Cu1 O4 Se1 [C2/c, monoclinic], neutral copper vacancy, 36 atoms/cell by GGA-PBEsol => total spin magnetic moment of the cell 3 μ_B, largest atomic spin magnetic moment 0.531 μ_B
Bi3 Se4 [R-3m, rhombohedral], titanium dopant on a bismuth site (site 1 of 2), 1 out of 12 by HSE12s => total spin magnetic moment of the cell 2.134 μ_B, largest atomic spin magnetic moment 1.653 μ_B
Ba1 Ni1 O3 [P63mc, hexagonal], tantalum dopant on a barium site, 1 out of 6 by r²SCAN => total spin magnetic moment of the cell 3 μ_B, largest atomic spin magnetic moment 0.869 μ_B
Ag1 In5 S4 Se4 [P-42m, tetragonal], zinc dopant on an indium site (next to 2 S and 2 Se), 1 out of 10 by MS1 (remark: doubtful: the moment doesn't fit the electron count, so bands are partly filled on this k-mesh) => total spin magnetic moment of the cell 0.738 μ_B, largest atomic spin magnetic moment 0.085 μ_B
BaCa2Ti2H14 [I4/mmm], neutral H vacancy (4-fold site), 38-atom cell by r²SCAN => total spin magnetic moment of the cell 1 μ_B, largest atomic spin magnetic moment 0.250 μ_B
H2 Hf1 Se1 [R3m, rhombohedral], neutral hydrogen vacancy (site 1 of 2), 32 atoms/cell by r2SCAN+D3(BJ) (remark: doubtful: the moment doesn't fit the electron count, so bands are partly filled on this k-mesh) => total spin magnetic moment of the cell 0.778 μ_B, largest atomic spin magnetic moment 0.055 μ_B
CuInAl4O8 [F-43m], neutral Cu-on-Al antisite, 56-atom cell by PBEsol+SOC => total spin magnetic moment of the cell 1.949 μ_B, largest atomic spin magnetic moment 0.508 μ_B, maximum absolute site-resolved orbital moment m_orb 0.094 μ_B
Cl6 In1 Na3 [R3, rhombohedral], magnesium dopant on a sodium site (site 3 of 3), 1 out of 9 by PBEsol+D3(BJ) => total spin magnetic moment of the cell 1 μ_B, largest atomic spin magnetic moment 0.463 μ_B
Al2 Mg1 O4 [I41/amd, tetragonal], chromium dopant on a magnesium site, 1 out of 4 by LAK => total spin magnetic moment of the cell 4 μ_B, largest atomic spin magnetic moment 3.656 μ_B
double perovskite Sr2GdRuO6, neutral antisite strontium on the gadolinium sublattice, 40 atoms/cell by r²SCAN (remark: not the ground state) => total spin magnetic moment of the cell 32 μ_B, largest atomic spin magnetic moment 6.903 μ_B
Cu2 O4 Y1 [C2/c, monoclinic], phosphorus dopant on an oxygen site, 1 out of 16 by r²SCAN => total spin magnetic moment of the cell 4.998 μ_B, largest atomic spin magnetic moment 0.617 μ_B
Mg1 O3 V1 [Cmcm, orthorhombic], cobalt dopant on a magnesium site, 1 out of 6 by BEEF-vdW (remark: doubtful: the moment doesn't fit the electron count, so bands are partly filled on this k-mesh) => total spin magnetic moment of the cell 8.85 μ_B, largest atomic spin magnetic moment 2.521 μ_B
Hf3 S2 Se6 Zr1 [P3m1, trigonal], bromine dopant on a sulfur site (site 1 of 2), 1 out of 8 by r2SCAN+D3(BJ) (remark: doubtful: the moment doesn't fit the electron count, so bands are partly filled on this k-mesh) => total spin magnetic moment of the cell 0.531 μ_B, largest atomic spin magnetic moment 0.088 μ_B
Mg2 Si1 Te4 [I-42m, tetragonal], arsenic dopant on a tellurium site, 1 out of 20 by HLE17 => total spin magnetic moment of the cell 1 μ_B, largest atomic spin magnetic moment 0.439 μ_B
Ca1 O7 Si2 Zr1 [C2, monoclinic], aluminum dopant on a silicon site, 1 out of 6 by GGA-PBEsol => total spin magnetic moment of the cell 1 μ_B, largest atomic spin magnetic moment 0.210 μ_B
At1 La1 S1 [R-3m, rhombohedral], arsenic dopant on a sulfur site, 1 out of 8 by rVV10 => total spin magnetic moment of the cell 1 μ_B, largest atomic spin magnetic moment 0.410 μ_B